{"compound": "AuCuSb", "space_group": "F-43m", "method": "DFT (r2SCAN)", "near-Fermi-level density of states (DOS, window half-width ≈ 0.2 eV) [states/eV per atom]": 0.333, "mean Fermi speed [10⁵ m/s]": 9.640}
{"compound": "Ni3CuSn2", "space_group": "P6/mmm", "method": "DFT-PBEsol", "near-Fermi-level density of states (DOS, window half-width ≈ 0.2 eV) [states/eV per atom]": 0.517, "GH [GPa]": 51.67, "Hill-averaged Young's modulus [GPa]": 137.2, "elastic stiffness coefficient c11 [GPa]": 189.5, "elastic stiffness coefficient c12 [GPa]": 113.9, "elastic stiffness coefficient c13 [GPa]": 78.93}
{"compound": "Mo6RuCo", "space_group": "Pm-3", "system": "on the lattice of V6RuCo", "method": "DFT (r2SCAN)", "remark": "doubtful", "near-Fermi-level density of states (DOS, window half-width ≈ 0.2 eV) [states/eV per atom]": 1.097}
{"compound": "Nb3Mo", "space_group": "Cmcm", "method": "DFT (r2SCAN)", "near-Fermi-level density of states (DOS, window half-width ≈ 0.2 eV) [states/eV per atom]": 1.002}
{"compound": "Ca2Mg3Au", "space_group": "R-3m", "method": "DFT (r2SCAN)", "remark": "doubtful", "near-Fermi-level density of states (DOS, window half-width ≈ 0.2 eV) [states/eV per atom]": 0.616}
{"compound": "Nb4C2SnS", "space_group": "P-6m2", "method": "TM", "near-Fermi-level density of states (DOS, window half-width ≈ 0.2 eV) [states/eV per atom]": 0.427}
{"compound": "ScNi4Au", "space_group": "F-43m", "system": "+1.2% [111] uniaxial strain", "method": "r2SCAN+SOC", "near-Fermi-level density of states (DOS, window half-width ≈ 0.2 eV) [states/eV per atom]": 0.950, "elastic strain energy [meV/atom]": 1.309, "stress along the uniaxial loading direction (positive for tension) [GPa]": 2.810}
{"compound": "CrB-type ScSi", "method": "DFT-PBEsol", "near-Fermi-level density of states (DOS, window half-width ≈ 0.2 eV) [states/eV per atom]": 0.520, "mean Fermi speed [10⁵ m/s]": 4.221}